First-principles data

Within HSE06, orthorhombic Ge1 O4 Ti1 (space group #30) is found to have a computed smallest direct gap of 4.332 eV.

K2GeAs2 (space group Ibam) (+3% biaxial strain in the (001) plane) was studied in WC, where its computed smallest direct gap equals 0.939 eV.